Simulation summary

## bixbyite diindium trioxide (Ia-3, #206), Os at the In position (Os<sub>In</sub>), charge +3, spin 1, on the In site with 6 O at a mean 2.19 Å, about C2 symmetry, nucleus: In with 6 O at 2.10 to 2.38 Å, 3.92 Å from the atom with the most spin, mean of 2 alike
DD-PBE0 on HSE06 geometries results
e²Qq/h of ¹¹⁵In: -176 MHz
net spin within the atom's Voronoi cell: 0.001 electrons